| Compound | Symmetry | Method | Remark | Energy of formation [eV per atom] |
|---|---|---|---|---|
| Mn5Co | P-62m, no. 189 | DFT-r2SCAN | doubtful: a missing or small moment may come from starting with too little spin, or none | 0.4 |